the reaction BBB* → B2* + B* on Si-terminated PtSi(011) (axes b < a < c); harmonic transition-state theory on r2SCAN+rVV10//rev-vdW-DF2 (remark: the same calculation in rev-vdW-DF2 missed its lab check on barriers; the surface itself rearranges); log10 k_fwd (s⁻¹) at 200 °C: 1.6; log10 k_fwd (s⁻¹) at 300 °C: 3.6; log10 k_fwd (s⁻¹) at 400 °C: 5.0
the reaction Al(N(CH3)2)(C2H5)2* → Al(N(CH3)2)(C2H5)* + C2H5* on Al-terminated Al3Ta(110); harmonic transition-state theory on RPBE//rev-vdW-DF2 (remark: no saddle was found on the path); log10 k_fwd (s⁻¹) at 200 °C: 13.0; log10 k_fwd (s⁻¹) at 300 °C: 13.1; log10 k_fwd (s⁻¹) at 400 °C: 13.1; log10 of the backward rate constant in site⁻¹ s⁻¹ at 300 °C and unit coverages: 9.7; common logarithm of the reaction probability per molecule striking the surface from the gas at 300 °C: -2.6
CH3C(C)C(C)CHCHCC* → CH2C(C)C(C)CHCHCC* + H* on Ru(0001); harmonic transition-state theory on rev-vdW-DF2 (remark: this method missed its lab check on barriers); log10 k_fwd (s⁻¹) at 200 °C: 5.8; log10 k_fwd (s⁻¹) at 300 °C: 7.0; log10 k_fwd (s⁻¹) at 400 °C: 7.9; log10 of the backward rate constant in site⁻¹ s⁻¹ at 300 °C and unit coverages: 5.4
WOCl4 + B → WOCl3 + BCl reaction with all species adsorbed on W(110); harmonic transition-state theory on rev-vdW-DF2 (remark: this method missed its lab check on barriers; the barrier may be far too high, as the path may not begin at the reactant's lowest pose); common logarithm of the rate constant of the forward reaction in s⁻¹ per site, at 200 °C and unit coverages: 6.0; common logarithm of the rate constant of the forward reaction in s⁻¹ per site, at 300 °C and unit coverages: 7.2; common logarithm of the rate constant of the forward reaction in s⁻¹ per site, at 400 °C and unit coverages: 8.0; log10 of the backward rate constant in site⁻¹ s⁻¹ at 300 °C and unit coverages: 0.7
the reaction CH3CH2C(O)CHCHCHCH* + O* → CH3CHC(O)CHCHCHCH* + OH* on Ni(111); harmonic transition-state theory on optB88-vdW//rev-vdW-DF2 (remark: the same calculation in rev-vdW-DF2 missed its lab check on barriers; the barrier may be too low, as DFT didn't follow the whole path); common logarithm of the rate constant of the forward reaction in s⁻¹ per site, at 200 °C and unit coverages: 5.3; common logarithm of the rate constant of the forward reaction in s⁻¹ per site, at 300 °C and unit coverages: 6.6; common logarithm of the rate constant of the forward reaction in s⁻¹ per site, at 400 °C and unit coverages: 7.5
H-elimination step cyclo[CCCH2CHCCHCHCH2]* → cyclo[CCCH2CHCCCHCH2]* + H* on an Rh(211) slab; harmonic transition-state theory on r2SCAN+rVV10//rev-vdW-DF2 (remark: the same calculation in rev-vdW-DF2 missed its lab check on barriers; the slab's lower magnetic state isn't used); log10 k_fwd (s⁻¹) at 200 °C: 11.0; log10 k_fwd (s⁻¹) at 300 °C: 11.4; log10 k_fwd (s⁻¹) at 400 °C: 11.7; log10 of the backward rate constant in site⁻¹ s⁻¹ at 300 °C and unit coverages: 7.2
reaction cod* → cyclo[CCH2CH2CHCHCH2CH2CH]* + H* on Si-terminated IrSi(011) (axes b < a < c), cod: 1,5-cyclooctadiene; harmonic transition-state theory on r2SCAN+rVV10//rev-vdW-DF2 (remark: the same calculation in rev-vdW-DF2 missed its lab check on barriers); log10 k_fwd (s⁻¹) at 200 °C: 3.7; log10 k_fwd (s⁻¹) at 300 °C: 5.4; log10 k_fwd (s⁻¹) at 400 °C: 6.6; log10 of the backward rate constant in site⁻¹ s⁻¹ at 300 °C and unit coverages: 7.0; common logarithm of the reaction probability per molecule striking the surface from the gas at 300 °C: 0.0
reaction Mo(OH)* + H* → Mo* + H2O* on Si-terminated hexagonal MoSi2(10-11); harmonic transition-state theory on optB88-vdW//rev-vdW-DF2 (remark: the same calculation in rev-vdW-DF2 missed its lab check on barriers; the saddle is only one stage's, and another may be higher; DFT didn't follow the whole path); common logarithm of the rate constant of the forward reaction in s⁻¹ per site, at 200 °C and unit coverages: -7.6; common logarithm of the rate constant of the forward reaction in s⁻¹ per site, at 300 °C and unit coverages: -4.1; common logarithm of the rate constant of the forward reaction in s⁻¹ per site, at 400 °C and unit coverages: -1.7; log10 of the backward rate constant in site⁻¹ s⁻¹ at 300 °C and unit coverages: 10.3
reaction Ti(N(CH3)2)3(Cp)* → Ti(cyclo[CCHCHCHCH])(N(CH3)2)3* + H* on N/Ti-terminated TiN(100); harmonic transition-state theory on rev-vdW-DF2 (remark: this method missed its lab check on barriers); log10 k_fwd (s⁻¹) at 200 °C: 4.5; log10 k_fwd (s⁻¹) at 300 °C: 5.7; log10 k_fwd (s⁻¹) at 400 °C: 6.5; log10 of the backward rate constant in site⁻¹ s⁻¹ at 300 °C and unit coverages: -0.3; common logarithm of the reaction probability per molecule striking the surface from the gas at 300 °C: -6.4
Langmuir–Hinshelwood step cyclo[CCCHCHCHCH](a) + O(a) → cyclo[CCCCHCHCH](a) + OH(a) over Ir(211); harmonic transition-state theory on optB88-vdW//rev-vdW-DF2 (remark: the same calculation in rev-vdW-DF2 missed its lab check on barriers; the barrier may be too low, as DFT didn't follow the whole path); common logarithm of the rate constant of the forward reaction in s⁻¹ per site, at 200 °C and unit coverages: -5.1; common logarithm of the rate constant of the forward reaction in s⁻¹ per site, at 300 °C and unit coverages: -1.9; common logarithm of the rate constant of the forward reaction in s⁻¹ per site, at 400 °C and unit coverages: 0.3; log10 of the backward rate constant in site⁻¹ s⁻¹ at 300 °C and unit coverages: -1.6
the reaction Al(CH3CH(CH2)CH3)2* + TiF4* → Al(CH3CH(CH2)CH3)2F* + TiF3* on Al-terminated γ-TiAl(110); harmonic transition-state theory on RPBE//rev-vdW-DF2 (remark: no saddle was found on the path); common logarithm of the rate constant of the forward reaction in s⁻¹ per site, at 200 °C and unit coverages: 7.7; common logarithm of the rate constant of the forward reaction in s⁻¹ per site, at 300 °C and unit coverages: 8.8; common logarithm of the rate constant of the forward reaction in s⁻¹ per site, at 400 °C and unit coverages: 9.5
the reaction SiH4* + Cl* → SiH3* + HCl* on Si-terminated C54-TiSi2(111) precovered with 7.3 Cl per nm², 1.36 nm² cell; harmonic transition-state theory on optB88-vdW//rev-vdW-DF2 (remark: the same calculation in rev-vdW-DF2 missed its lab check on clean surfaces' barriers; the surface itself rearranges; the layer rearranges into a lower form than its reference; an adsorbed state may be short-lived; the layer has a lower arrangement that the search missed; the layer rearranges into a higher form than its reference, and a lower one may exist; may include a further rebuilding of the surface; a lower path may have been missed); common logarithm of the rate constant of the forward reaction in s⁻¹ per site, at 200 °C and unit coverages: -5.8; common logarithm of the rate constant of the forward reaction in s⁻¹ per site, at 300 °C and unit coverages: -3.0; common logarithm of the rate constant of the forward reaction in s⁻¹ per site, at 400 °C and unit coverages: -1.0; log10 of the backward rate constant in site⁻¹ s⁻¹ at 300 °C and unit coverages: 2.0